Simulation summary

Calculations on monoclinic zirconium selenite (P2_1/c) with r2SCAN yield a gap slope with pressure of -73.9 meV/GPa, a calculated gap slope with log volume of 2.22 eV, a calculated least direct gap slope with log volume of 2.22 eV and a hydrostatic bulk modulus of 30.0 GPa.